Computed values

Q: What does DFT-r2SCAN give for the (100) surface of AgInTe2 [I-42d] (remark: perhaps lowered by a distortion)?
A: The surface energy σ is 0.37 J/m².

Q: What does DFT-r2SCAN give for a (001) slab of macedonite (PbTiO<sub>3</sub>) (different surface termination) (remark: may be polar)?
A: The surface energy σ is 2.24 J/m².

Q: What does DFT-r2SCAN give for a (110) slab of Li<sub>2</sub>Fe<sub>3</sub>Ir<sub>8</sub>Al<sub>3</sub> [Pm-3m, No. 221]?
A: The surface energy σ is 2.45 J/m².

Task: estimate the r2SCAN+U result for a (101) slab of Ba<sub>3</sub>Fe<sub>2</sub>TiO<sub>8</sub> [P4/mmm, No. 123].
Answer: surface energy σ 0.97 J/m²